{"compound": "Co2WSi3", "space_group": "P-4m2", "system": "Mo substituting for W, 1 in 4", "method": "WC", "remark": "doubtful: it includes the strain energy of another functional's geometry", "substitution energy E_sub [eV]": -0.23}
{"compound": "tetragonal Fe₂B", "system": "Cd_Fe, 1 out of 16", "method": "HSE", "remark": "doubtful: it includes the strain energy of another functional's geometry", "substitution energy E_sub [eV]": 2.60}
{"compound": "Ru3CoAgAl5", "space_group": "Cm", "system": "Ir substituting for Ru (next to 1 Ag, 7 Al, 2 Co and 4 Ru), 1 in 9", "method": "GGA-PBEsol", "substitution energy E_sub [eV]": -0.30}
{"compound": "SnGe₄Si", "space_group": "P1", "system": "In_Sn (next to 2 Ge and 2 Si), 1 out of 4", "method": "r²SCAN", "substitution energy E_sub [eV]": 0.39}
{"compound": "Al₂CuPt₂FeTi₂", "space_group": "P4̄m2", "system": "Ag_Cu, 1 out of 4", "method": "r²SCAN+rVV10", "remark": "doubtful: it includes the strain energy of another functional's geometry", "substitution energy E_sub [eV]": 0.65}
{"compound": "Hg₃BeSe₂Te₂", "space_group": "Pmm2", "system": "Sb_Se (next to 4 Hg), 1 out of 8", "method": "HSE", "remark": "doubtful: it includes the strain energy of another functional's geometry", "substitution energy E_sub [eV]": 1.37}
{"compound": "SnHf₂SSe₅", "space_group": "Cm", "system": "Bi_Se (site 3 of 3), 1 out of 30", "method": "MS1", "remark": "doubtful: it includes the strain energy of another functional's geometry", "substitution energy E_sub [eV]": 1.48}
{"compound": "CsLiMnTe2", "space_group": "I-4m2", "system": "Cr substituting for Mn, 1 in 5", "method": "HSE", "remark": "not the ground state", "substitution energy E_sub [eV]": 0.90}